Calculations on an H atom (of a hydroxyl; nearest O at 0.974 and 1.82 Å; its O has Ga at 1.86 Å (which has 4 O)) at interstitial H (charge -1; as a hydroxyl; nearest metals Ga at 2.2 Å, Ga at 2.3 Å, Ga at 2.6 Å, Zn at 2.7 Å and Ga at 2.8 Å) in a-InGaZnO4 model prepared by cooling at 270 K/ps with r²SCAN (remark: such values missed their lab check, which had only other elements; a learned potential made the glass; metals trap two of the electrons, and in HSE06 such forms are almost never as stable as charge +1; includes a lasting rearrangement of the glass) yield a NQCC C_Q for ²H of 0.263 MHz and an asymmetry parameter of the nuclear quadrupole interaction of 0.12.